Computed values

According to r²SCAN, Ba3YN3 (P63/mmc) has a theoretical E_g of 0.0 eV.